DFT results

With DFT-LDA, we obtain for SrRhZn [P4/nmm] an electronic density of states near the Fermi level (within about 0.2 eV) of 0.514 states/eV per atom.
With BEEF-vdW, we obtain for Hf3Rh [Fm-3m] an electronic density of states near the Fermi level (within about 0.2 eV) of 1.353 states/eV per atom and a Fermi velocity averaged over the Fermi surface of 3.562 10⁵ m/s.
Calculations on TiMoRu3Ir3 [P4mm] (lattice fixed to that of TiMoRu3Ni3) with HSEsol+SOC yield an electronic density of states near the Fermi level (within about 0.2 eV) of 0.561 states/eV per atom.
Calculations on SrCuGe [P63/mmc] with DFT-LDA yield an electronic density of states near the Fermi level (within about 0.2 eV) of 0.794 states/eV per atom.
Calculations on TaCuAl [Imma] with GGA-PBEsol yield an electronic density of states near the Fermi level (within about 0.2 eV) of 0.517 states/eV per atom, an arithmetic mean of the Voigt and Reuss shear moduli of 115.2 GPa, an E_Hill of 286.0 GPa, a Poisson's ratio (Hill) of 0.241, an isotropic aggregate V_P of 5.637 km/s and a transverse acoustic velocity v_T in polycrystalline form of 3.295 km/s.
With GGA-PBEsol, we obtain for SrTiPt [P4/nmm] (lattice fixed to that of SrHfPt) an electronic density of states near the Fermi level (within about 0.2 eV) of 1.057 states/eV per atom, a polarization-averaged intraband plasma energy of 3.321 eV, a Drude plasma frequency for light polarized in the basal plane of 3.943 eV, a c-axis Drude plasma frequency of 1.409 eV, a direction-averaged resistivity scaling figure of merit (ρ_0λ) of 16.21 10⁻¹⁶ Ω m² and a basal-plane ρλ of 11.34 10⁻¹⁶ Ω m².
Calculations on hafnium digermanide [Cmcm] ((001)-plane biaxial strain: -1.5%) with GGA-PBEsol yield an electronic density of states near the Fermi level (within about 0.2 eV) of 0.261 states/eV per atom, a strain energy per atom of 5.017 meV/atom and an average in-plane stress (σ_xx + σ_yy)/2 (tensile > 0) of -3.231 GPa.
With HSE03, we obtain for Ti2WCu [P4/mmm] an electronic density of states near the Fermi level (within about 0.2 eV) of 0.785 states/eV per atom and a Fermi velocity averaged over the Fermi surface of 4.114 10⁵ m/s.